formula, space group, system, theory, remark, formation energy per atom [eV atom⁻¹]
Li2ReBr6, "P-31m, No. 162", "2D sheet, 1 layer", HSE06, not the ground state; doubtful: it includes the strain energy of another functional's geometry, -1.08
Sc3HfTi4N8, "C2/m, No. 12", -, SevenNet-0 (machine-learned potential), -, -1.86
Cs2AgAuCl2F4, "Fmmm, No. 69", -, HSE06, -, -1.59
PdAl3, "Pnma, No. 62", -, r²SCAN, -, -0.49
Cu2HgGeTeS3, "Cm, No. 8", -, r²SCAN, -, -0.30
Zr4TiPt, Amm2, -, MS-B86bl, doubtful: it includes the strain energy of another functional's geometry, -0.33
TaTiW4Re8, "Amm2, No. 38", -, OFR2, doubtful: it includes the strain energy of another functional's geometry, 0.01
GaAl2Se3, "C2/m, No. 12", -, MS0, doubtful: it includes the strain energy of another functional's geometry, -0.75
Ba4ZnCd3O4S4, Cm, -, SevenNet-0+D3(BJ) (machine-learned potential), -, -1.78
InSbSe, Pm, -, GAM, doubtful: it includes the strain energy of another functional's geometry, -0.23
Hf2Sn2S5Se3, "Pm, No. 6", -, PET-MAD-S 1.6+D3(BJ) (machine-learned potential), -, -1.13
MgNi4P2, "R-3m, No. 166", -, HSE06, doubtful: it includes the strain energy of another functional's geometry, -0.48
Fe6Co2PdPtNi6, "Fmm2, No. 42", -, GAM, doubtful: it includes the strain energy of another functional's geometry, -0.07
ScAlO3 (scandium orthoaluminate), "P2_1/m, No. 11", -, PBEsol, -, -3.33
Zr2Ti2Si3GeTe4, "Fmm2, No. 42", -, HSE06, doubtful: it relaxed to a cell whose proportions differ from the given one's by over 8%, -0.79
Co2NiPt2, Amm2, -, PET-OMat-S (machine-learned potential), -, -0.08